Calculated properties

r²SCAN gives diffusion of the N_O-v_O complex in tetragonal ZrSiO4 [I41/amd] (path: the lowest for long-range travel, charge -1) (remark: a rival form or path lies close; not checked against measurements) an energy barrier to migration with the cell volume changed hydrostatically by -1.5% of 3.934 eV, an energy barrier to migration with the cell volume changed hydrostatically by +1.5% of 3.532 eV, an activation energy for migration under -2% biaxial strain in the (001) plane of 3.931 eV, an activation energy for migration under +2% biaxial strain in the (001) plane of 3.525 eV, an Em under [100] uniaxial stress at -1% strain (most favourable orientation) of 3.783 eV and an Em under [100] uniaxial stress at +1% strain (most favourable orientation) of 3.672 eV. r²SCAN gives interstitial chlorine diffusion in orthorhombic Si2N2O [Cmc21] (path: the lowest for long-range travel along one line, charge +1) (remark: not checked against measurements) an energy barrier to migration with the cell volume changed hydrostatically by -1.5% of 0.746 eV, an energy barrier to migration with the cell volume changed hydrostatically by +1.5% of 0.764 eV, an activation energy for migration under -2% biaxial strain in the (001) plane of 0.845 eV, an activation energy for migration under +2% biaxial strain in the (001) plane of 0.664 eV, a migration energy at -1% strain under uniaxial stress along [100] of 0.751 eV and a migration energy at +1% strain under uniaxial stress along [100] of 0.756 eV. r²SCAN gives interstitial arsenic diffusion in rhombohedral LaAlO3 [R-3c] (path: the lowest for long-range travel, charge -1) (remark: rough, as the host's stress is far from linear; depends on the cell's size; a rival form or path lies close; not checked against measurements) an energy barrier to migration with the cell volume changed hydrostatically by -1.5% of 1.209 eV, an energy barrier to migration with the cell volume changed hydrostatically by +1.5% of 0.928 eV and an Em under [100] uniaxial stress at -1% strain (most favourable orientation) of 1.185 eV.